DFT results

[RPBE + transition-state theory with r2SCAN vibrations] MoSi2 [I4/mmm, No. 139], off-stoichiometric, +0.2 at.% Si (remark: the same calculation in r2SCAN missed its lab check on diffusion in compounds; may not be converged with the cell's size; a lower path may exist): local Arrhenius slope −kB ∂ln D/∂(1/T) at 300 °C for net-transport, non-tracer D of Si within the basal plane = 3.69 eV, log10 D of Si (D in cm²/s, net transport, not tracer) at 100 °C, perpendicular to the c axis = -49.2, log10 D of Si (D in cm²/s, net transport, not tracer) at 300 °C, perpendicular to the c axis = -31.8, log10 D of Si (D in cm²/s, net transport, not tracer) at 400 °C, perpendicular to the c axis = -27.0